Calculated properties

[r²SCAN] Mo2Tc2C3 [P-6m2], (10-10) surface: surface energy = 3.3 J/m²